Q: What does DFT-PBEsol give for ordered Hf<sub>0.5</sub>Ti<sub>0.5</sub>O<sub>2</sub> (#115) (at 12 GPa) (remark: doubtful)?
A: The m<sub>e</sub>* is 0.96 m₀.

Q: What does DFT-PBE give for CdMnSeTe (Cm)?
A: The m<sub>e</sub>* is 0.15 m₀.

Task: estimate the SCAN result for LaGeAlTiO6 (F-43m).
Answer: m<sub>e</sub>* 0.43 m₀

Task: estimate the GLLB-SC result for Mg<sub>2</sub>Cd<sub>4</sub>Se<sub>3</sub>Te<sub>3</sub> (#156).
Answer: m<sub>e</sub>* 0.14 m₀

Q: What does vdW-DF give for YSc<sub>3</sub>AlN<sub>5</sub> (#8)?
A: The m<sub>e</sub>* is 0.30 m₀.

Q: What does DFT-PBEsol give for Li<sub>2</sub>AuCl<sub>3</sub> (#164)?
A: The m<sub>e</sub>* is 0.46 m₀.

Task: estimate the DFT-PBEsol result for SiO<sub>2</sub> (silicon(IV) oxide) (#15) (+0.8% uniaxial strain along [001]).
Answer: m<sub>e</sub>* 0.55 m₀
In the lab, SiO2 (amorphous) shows an electron mass of 0.5 m_e (film, tunnelling effective mass, thermally grown thin oxide, Fowler-Nordheim tunnelling).

Q: What does DFT-PBE give for SnSSe (#9)?
A: The m<sub>e</sub>* is 0.33 m₀.

Q: What does DFT-PBEsol give for Sr<sub>2</sub>ZrHfO<sub>6</sub> (#99)?
A: The m<sub>e</sub>* is 0.56 m₀.

Task: estimate the DFT-PBE result for SnSi<sub>2</sub>C<sub>3</sub> (#8) (+1.5% biaxial strain in the (001) plane, other dimensions held).
Answer: m<sub>e</sub>* 0.32 m₀

Q: What does DFT-r2SCAN give for Cd<sub>3</sub>STe<sub>2</sub> (#8) (-1.2% biaxial strain in the (001) plane)?
A: The m<sub>e</sub>* is 0.10 m₀.

Task: estimate the r²SCAN+rVV10 result for LuGa<sub>2</sub>AlSe<sub>6</sub> (#146).
Answer: m<sub>e</sub>* 0.08 m₀

Q: What does PBE+D3(BJ) give for SiAsCl (Ima2)?
A: The m<sub>e</sub>* is 0.61 m₀.

Task: estimate the DFT-PBEsol result for Sr<sub>2</sub>HfTiO<sub>6</sub> (#87) (remark: doubtful).
Answer: m<sub>e</sub>* 0.78 m₀

Task: estimate the DFT (LDA) result for Na<sub>2</sub>Zn<sub>3</sub>Te<sub>4</sub> (#215) (+0.5% biaxial strain in the (111) plane).
Answer: m<sub>e</sub>* 0.09 m₀

Q: What does vdW-DF-C09 give for open-framework elemental silicon (Si24)?
A: The m<sub>e</sub>* is 0.30 m₀.
As measured, Si (phase not stated) has an electron mass of 0.19 m_e (lowest value of the anisotropic mass).

Q: What does DFT-r2SCAN give for Al<sub>2</sub>BiSe<sub>4</sub> (#126)?
A: The m<sub>e</sub>* is 0.57 m₀.

Task: estimate the DFT (LDA) result for ordered In<sub>0.5</sub>Ga<sub>0.5</sub>S (#187).
Answer: m<sub>e</sub>* 0.14 m₀

Task: estimate the GLLB-SC result for WMoSe4 (P-6m2) (+1% biaxial strain in the (0001) plane).
Answer: m<sub>e</sub>* 0.66 m₀

Task: estimate the DFT-PBEsol result for Cs2HgCl4 (P21) (-0.8% biaxial strain in the (010) plane).
Answer: m<sub>e</sub>* 0.63 m₀

Q: What does DFT-PBE give for cubic perovskite barium metatitanate (+5.4% shear strain between [110] and [001])?
A: The m<sub>e</sub>* is 0.59 m₀.
When unstrained BaTiO3 (P4mm) is measured, the electron mass is 6.5 m_e.

Task: estimate the DFT-PBEsol result for Ga<sub>2</sub>AlAs<sub>3</sub> (#146).
Answer: m<sub>e</sub>* 0.04 m₀

Task: estimate the mBJ result for Ag<sub>3</sub>AsSe<sub>3</sub> (#161).
Answer: m<sub>e</sub>* 0.53 m₀

Task: estimate the GFN1-xTB (tight binding) result for ordered Ge<sub>0.2</sub>Si<sub>0.8</sub> (#160) (+1% uniaxial strain along [0001]).
Answer: m<sub>e</sub>* 0.35 m₀

Q: What does DFT-PBE give for ordered Ga<sub>0.5</sub>Al<sub>0.5</sub>N (#156) (-1% biaxial strain in the (0001) plane)?
A: The m<sub>e</sub>* is 0.26 m₀.

Q: What does RPBE give for Sc<sub>2</sub>O<sub>2</sub>S (scandium oxysulphide) (#139) (on the lattice of Sc2O2Se)?
A: The m<sub>e</sub>* is 5.05 m₀.

Task: estimate the MS2 result for Lu<sub>2</sub>YSc<sub>3</sub>O<sub>9</sub> (#156) (-1.5% biaxial strain in the (0001) plane) (remark: doubtful: the cell isn't fully relaxed).
Answer: m<sub>e</sub>* 1.32 m₀

Task: estimate the DFT-PBEsol result for Sc<sub>2</sub>AlGaO<sub>6</sub> (#8).
Answer: m<sub>e</sub>* 0.53 m₀

Task: estimate the DFT-PBE result for SrHfO<sub>3</sub> (strontium hafnium oxide) (#63) (+1% uniaxial strain along [100]).
Answer: m<sub>e</sub>* 0.58 m₀

Task: estimate the r²SCAN+SOC result for a sheet of PbSeO3 (+3% biaxial strain in its plane).
Answer: m<sub>e</sub>* 1.91 m₀

Q: What does LDA+U give for HfSn<sub>2</sub>GeO<sub>8</sub> (#35)?
A: The m<sub>e</sub>* is 0.26 m₀.

Task: estimate the PBE+D3(BJ) result for rock-salt barium monoselenide (at 1 GPa).
Answer: m<sub>e</sub>* 0.39 m₀